DFT results

the reaction Si2H6* → SiH3SiH2* + H* on Mo(110) precovered with 2.7 N(CH3)2 per nm², 1.12 nm² cell
functional: RPBE//rev-vdW-DF2
remark: the layer rearranges into a higher form than its reference, and a lower one may exist; an adsorbate has partly split; an adsorbed state may be short-lived; no saddle was found on the path; a reactant or product has no intact minimum; further bonds break past the saddle
highest energy on the proposed pathway, referenced to products adsorbed on separate slabs: 2.51 eV

elementary step H<sub>2</sub>* → 2H* on Ir(111) in the presence of 3.1 acac* per nm², 1.61 nm² cell, acac: acetylacetonate
functional: rev-vdW-DF2
remark: this method missed its lab check on clean surfaces' barriers; the layer rearranges into a lower form than its reference; the layer has a lower arrangement that the search missed; the search may have missed a lower arrangement of the layer; no saddle, as the path falls straight to the products; the top lies below the separated reactants or products
highest energy on the proposed pathway, referenced to products adsorbed on separate slabs: 0.54 eV